First-principles data

Task: estimate the RPBE//rev-vdW-DF2 result for NH-precovered Ir(111) (5.8 NH per nm²) with adsorbed IrF6 (1.03 nm² cell) (remark: the same calculation in rev-vdW-DF2 missed its lab check on clean surfaces; the layer rearranges into a higher form than its reference, and a lower one may exist).
Answer: adsorption energy (negative if bound) -1.88 eV and change in adsorption energy from the clean surface (positive if weaker) -0.66 eV

Task: estimate the r2SCAN meta-GGA result for an In atom (bonded to 6 O; 3.59 Å from the defect) at an O vacancy (charge 0; the missing O was bonded to 2 In and 1 Ga; nearest metals In at 1.7 Å, In at 1.8 Å, Ga at 2.2 Å, Ga at 2.9 Å and In at 3.4 Å) in amorphous InGaZnO4 of low density (5.24 g/cm³) (remark: not checked against measurements; a learned potential made the glass; with the core hole its sign may differ).
Answer: initial-state In 1s binding-energy shift (relative to its element's mean in the defect-free film) -0.10 eV and initial-state In 1s binding-energy shift (relative to the same atom without the defect) -0.14 eV

Q: What does transition-state theory on optB88-vdW//r2SCAN+rVV10 give for HfCl4 adsorbed on a full inhibitor layer of (dimethylamino)trimethylsilane (bound by SiMe3(NMe2) + H* → SiC3H9* + C2H7N; 3.0 per nm²), less one molecule per cell, on hydroxylated m-ZrO2(-111), bridging OH coverage 4.5 nm⁻² (1.33 nm² cell) (remark: not checked against measurements; with estimated vibrations)?
A: The Arrhenius activation energy of molecular desorption (250 °C) is 1.85 eV, the log10 of the rate constant of molecular desorption in s⁻¹ (150 °C) is -4.8, the log10 of the rate constant of molecular desorption in s⁻¹ (250 °C) is -0.5 and the log10 of the rate constant of molecular desorption in s⁻¹ (350 °C) is 2.3.

Q: What does TASK give for O vacancy close to the Si(001)/Si4O5N2 interface (0.6 Å into the amorphous Si4O5N2 from interface 1, at a site bonded to 2 Si) (remark: one site in one model; shallow levels aren't counted)?
A: The stable charge across the gap of Si is 0.00 e.

Q: What does PBEsol ΔSCF on HSE06 geometries give for an O atom (bonded to 1 Si at 1.67 Å, 1 Ga at 2.04 Å and 1 In at 2.19 Å; 0.8 Å into the amorphous InGaZnO4 from the interface) in a stack of all-amorphous SiO2-on-InGaZnO4 stack (remark: atoms' shifts narrowly missed their lab check; one small model of the interface)?
A: The core-level O 1s binding-energy shift (relative to the mean line inside the amorphous InGaZnO4) is 0.52 eV, the initial-state part of the O 1s shift (relative to the mean line inside the amorphous InGaZnO4) is -0.12 eV and the final-state (screening) part of the O 1s shift (relative to the mean line inside the amorphous InGaZnO4) is 0.64 eV.

Q: What does HSE06-D3(BJ)//r2SCAN+rVV10 give for the reaction HfCl4 → HfCl3* + Cl* at a full inhibitor layer of butylphosphonic acid (bound by BuPO3H2 + OH* → PC4H10O3* + H2O; 3.3 per nm²) on amorphous HfO2 with 6.7 OH/nm² (1.19 nm² cell) (remark: not checked against measurements; one patch of a glass that a learned potential made)?
A: The reaction energy (from the separated reactants to the adsorbed products) is -1.47 eV.

Task: estimate the DFT-LDA result for Pca2₁ ZrO2 with Mg on 3.12% and Nb on 6.25% of the cation sites (stress-free, one quasi-random Zr29Nb2MgO64 cell).
Answer: mean static permittivity (at fixed strain) 25.3, static permittivity along the long axis a (at fixed strain) 21.9, static permittivity along b (at fixed strain) 27.7 and static permittivity along the polar axis c (at fixed strain) 26.2

Task: estimate the HSE06 hybrid DFT result for polar orthorhombic (Pca21) ZrO2 with Ti on 18.8% of the cation sites (stress-free, one quasi-random Zr26Ti6O64 cell, single domain, axis 1 the long one and 3 along the polarization as counted from fluorite) (remark: not checked against measurements).
Answer: elastic constant C11 143 GPa, elastic constant C22 348 GPa, elastic constant C33 342 GPa, elastic constant C23 109 GPa, elastic constant C13 17 GPa and elastic constant C12 56 GPa

Task: estimate the r2SCAN meta-GGA result for an O atom (bonded to 2 In and 2 Zn; 3.27 Å from the defect) at interstitial H (charge -1; as H on metal; nearest metals In at 1.9 Å, In at 2.0 Å, In at 2.2 Å, In at 3.2 Å and Zn at 3.3 Å) in amorphous indium-zinc oxide (5:1 In:Zn) (remark: not checked against measurements; a learned potential made the glass; usually not the lowest form at this charge; without the cell's charged background, about 0.2 eV higher per unit of positive charge; with the core hole its sign may differ).
Answer: initial-state O 1s binding-energy shift (relative to its element's mean in the defect-free film) 0.28 eV and initial-state O 1s binding-energy shift (relative to the same atom without the defect) -0.11 eV

Task: estimate the rev-vdW-DF2//r2SCAN+rVV10 result for the reaction [C5H7O2]* + Zr(NMe2)4 → NMe2* + [C5H7O2]Zr(NMe2)3* (Zr(NMe2)4 = tetrakis(dimethylamido)zirconium) at a full inhibitor layer of acetylacetone (enol) (bound by Hacac → C5H7O2* + ½ H2; 2.7 per nm²) on bare W(110) slab (1.48 nm² cell) (remark: not checked against measurements).
Answer: reaction energy (from the separated reactants to the adsorbed products) 0.75 eV

Task: estimate the PBE0-D3(BJ) result for the gas-phase reaction SiH2(NEt2)2 → SiH2(NHEt)(NEt2) + C2H4 (remark: not checked against measurements).
Answer: reaction enthalpy at 298 K 87.0 kJ/mol and reaction entropy at 298 K and 1 bar 167 J/(mol K)

Task: estimate the RPBE ΔSCF on r2SCAN+rVV10 geometries result for a Si atom (in SiH; bonded to H, and to 2 Ru of the surface) of reacted SiH2 (split into SiH (on Ru) and H (on Ru)) on clean RuAl(110) surface (coverage 1.00 per nm²) (remark: not checked against measurements; other products may be lower).
Answer: core-level Si 2p3/2 binding-energy shift (relative to Si bonded to 2 H in gaseous SiH2, after adding the adsorbate-free surface's work function) -4.48 eV

Q: What does r2SCAN+rVV10 give for the reaction N-H* + HfI4 → N-HfI3* + HI on AlN(0001) with 3/4 ML NH2 and 1/4 ML NH3 on the top-layer Al atoms (1.00 nm² cell) (remark: not checked against measurements; the adsorbed by-product has given its proton to another atom; the polar slab has an unscreened field)?
A: The reaction energy (from the separated reactants to the adsorbed products) is -1.56 eV and the desorption energy of the gaseous product is 0.46 eV.

Q: What does HSE06 hybrid DFT give for oxygen vacancy (V_O) close to the interface between amorphous HfO2 and amorphous In3GaZn2O8 (0.7 Å into the amorphous In3GaZn2O8 from interface 2, at a site bonded to 1 Hf + 3 In) (remark: one site in one model; one charge is only metastable; the glass itself may hold the carrier; not converged with the cell's size; a lower structure may be missing; this method missed its lab check; includes rebonding)?
A: The mass-weighted displacement ΔQ between the charge states (+2/0) is 15.1 amu^½ Å.

Task: estimate the r2SCAN meta-GGA result for an interstitial C atom (C_i) in monoclinic Ga2O3 (charge +2) (remark: such values missed their lab check, which had only other elements).
Answer: initial-state Ga 2p binding-energy shift from the perfect crystal (one atom 2.0 Å from the defect's centre) 0.87 eV, initial-state Ga 2p binding-energy shift from the perfect crystal (one atom 2.8 Å from the defect's centre, the lower in value of 2 sorts there) 0.99 eV, initial-state Ga 2p binding-energy shift from the perfect crystal (mean over 2 atoms 2.8 Å from the defect's centre, the higher in value of 2 sorts there) 1.19 eV, initial-state Ga 2p binding-energy shift from the perfect crystal (one atom 3.0 Å from the defect's centre) 0.66 eV, initial-state Ga 2p binding-energy shift from the perfect crystal (one atom 3.2 Å from the defect's centre, the lower in value of 2 sorts there) 0.73 eV and initial-state Ga 2p binding-energy shift from the perfect crystal (one atom 3.2 Å from the defect's centre, the higher in value of 2 sorts there) 0.94 eV

Q: What does r2SCAN with a full core hole give for an O atom (neighbours In at 2.14 Å (which has 6 O), In at 2.20 Å (5 O), In at 2.21 Å (6 O)) in In-Ga-Zn oxide (amorphous, 5:1:6 metal atomic ratio) (defect-free, quenched sample 2, 1 eV broadening, energy scale calibrated to ZnO's measured peak) (remark: such values missed their lab check; a learned potential made the glass)?
A: The onset of the O K-edge absorption (where the cross-section reaches 0.25 Mb) is 531.12 eV, the centroid of the O K-edge absorption (over 528 to 548 eV) is 538.06 eV, the peak energy of the O K-edge absorption (1st of 2 peaks) is 532.9 eV and the peak energy of the O K-edge absorption (2nd of 2 peaks) is 537.3 eV.